DFT results

* vanadium nitride/AlGaN2(10-10) interface: r²SCAN with HSE06 band edges (remark: this method failed its lab check) electron barrier 1.88 eV, hole barrier 2.30 eV
* monolayer tungsten disulfide in contact with tantalum disulfide: r²SCAN+rVV10 with HSE06 band edges (remark: this method failed a lab check: a barrier's change between two contacts, against spectra) electron barrier 1.977 eV, hole barrier 0.089 eV
* Ni(001) on KCl(001) (rock salt structure): r²SCAN+rVV10 with HSE06 band edges electron barrier 2.59 eV
* TaPd3/InGaAs2(001) interface: r²SCAN with HSE06 band edges (remark: this method failed its lab check) electron barrier 0.08 eV, hole barrier 0.44 eV
* Ni on AlSb(001): r²SCAN with HSE06 band edges (remark: this method failed a lab check: a barrier's change between two contacts on one III–V crystal; this method failed a lab check: a barrier's change between two nitrides or other such compounds on Si or Ge) electron barrier 0.98 eV, hole barrier 0.60 eV
* P4/mmm BaNb4O6(001) on Fm-3m LiF(100): r²SCAN+rVV10 with HSE06 band edges (remark: this method failed a lab check: a barrier's change between two metals on one substrate) electron barrier 5.15 eV, hole barrier 6.70 eV
* tantalum monoboride/gallium arsenide (001) interface: r²SCAN with HSE06 band edges (remark: this method failed its lab check) electron barrier 0.75 eV, hole barrier 0.47 eV
* amorphous Mg0.6Hf0.4O0.85N0.37 on SiGe: r²SCAN with hybrid band edges (remark: a learned potential made the glass; this method failed its lab check) electron barrier 1.57 eV, hole barrier 1.868 eV
* amorphous Hf0.8Ga0.2O1.9 on top of InAlAs2: r²SCAN with hybrid band edges (remark: a learned potential made the glass; this method failed its lab check) electron barrier 1.447 eV, hole barrier 2.91 eV
* amorphous Al0.5In0.5O1.09N0.27 on top of gallium nitride: r²SCAN with hybrid band edges (remark: a learned potential made the glass; this method failed a lab check: barrier for electrons) electron barrier -0.757 eV
* YRh2/InGaP2(001) interface: r²SCAN with HSE06 band edges (remark: this method failed its lab check) electron barrier 0.59 eV, hole barrier 1.14 eV
* cubic TbHg(100)/tetragonal copper zinc germanium sulfide (001) interface: r²SCAN+rVV10 with HSE06 band edges (remark: this method failed a lab check: a barrier's change between two metals on one substrate; 4f levels left out) electron barrier 1.06 eV, hole barrier 0.60 eV
* LaCu2/zinc telluride (001) interface: r²SCAN with HSE06 band edges (remark: this method failed its lab check) electron barrier 0.61 eV, hole barrier 1.34 eV
* Pmmn TaNi3(010) on P21/c As2Se3(010): r²SCAN+rVV10 with HSE06 band edges (remark: this method failed a lab check: a barrier's change between two metals on one substrate) electron barrier 1.03 eV, hole barrier 0.93 eV
* rhombohedral PtTe(0001)/monoclinic tantalum pentoxide (110) interface: r²SCAN+rVV10 with HSE06 band edges (remark: this method failed a lab check: a barrier's change between two metals on one substrate) electron barrier 2.56 eV, hole barrier 2.13 eV
* TaCr2/β-Ga2O3(001) interface: r²SCAN with HSE06 band edges (remark: this method failed its lab check) electron barrier 0.09 eV, hole barrier 4.09 eV